formula & symmetry & case & method & remark & result \\
\hline
orthorhombic Ba$_{4}$RhSbO$_{8}$ & Cmmm & native Rh interstitial & r2SCAN with HSE06 band edges & further charges may be stable & transition level above valence band (+2/+1) 0.74 eV; transition level below conduction band (+2/+1) 1.11 eV \\
trigonal BaSr$_{2}$O$_{3}$ & P$\bar{3}$m1 & Ba-site vacancy, in the growth that favours it most & r2SCAN with HSE06 band edges & further charges may be stable & formation energy with Fermi level at valence band top (charge 0) 2.81 eV; formation energy with Fermi level at valence band top (charge -1) 3.24 eV; formation energy with Fermi level at valence band top (charge -2) 4.29 eV \\
In1.792Ga0.208O3 & R-3c & random alloy & r2SCAN meta-GGA & - & formation energy -1.84 eV/atom \\
rhombohedral lanthanum aluminum oxide & R$\bar{3}$c & interstitial Be (Be$_{i}$) diffusion, q = +2 & r2SCAN meta-GGA & - & migration barrier (in all three dimensions) 1.05 eV \\
monoclinic Mg$_{2}$Ge$_{3}$O$_{8}$ & C2/m & substitutional Fe on the Mg site & r2SCAN with HSE06 band edges & - & zero phonon line (hole capture at charge 0) 3.23 eV; relaxation energy (hole capture at charge 0) 0.88 eV; mean phonon energy (hole capture at charge 0) 77 meV; lower bound on the Huang Rhys factor (hole capture at charge 0) 11.5; classical barrier to nonradiative capture (hole capture at charge 0) 1.56 eV; emission peak if radiative (hole capture at charge 0) 2.35 eV \\
orthorhombic cobalt disilicide & Cmce & neutral Co-site vacancy, Co-rich & r2SCAN meta-GGA & - & formation energy 2.13 eV \\
monoclinic InSb$_{2}$S$_{4}$Cl & C2/m & Cl-site vacancy & HSE06 hybrid DFT & further charges may be stable & transition level above valence band (+1/-1) 2.14 eV; transition level below conduction band (+1/-1) 0.06 eV \\
rhombohedral Dy$_{2}$AuAl$_{6}$Si$_{4}$ & R$\bar{3}$m & (10$\bar{1}$1) face, Dy-terminated, with Al beneath & r2SCAN meta-GGA & - & tensile surface stress averaged over directions 0.5 N/m \\